Calculated properties

[DFT-HSE06] Au₂In [#140] (remark: doubtful: it includes the strain energy of another functional's geometry): formation energy = -0.1 eV/atom
[SOGGA] MgCuInSn [P3m1]: formation energy = -0.1 eV/atom
[DFT-r2SCAN] ZrHf₂Ru₃ [#123]: formation energy = -0.8 eV/atom
[DFT (LDA)] BiTaO₄ [#36] (remark: doubtful: it includes the strain energy of another functional's geometry): formation energy = -2.6 eV/atom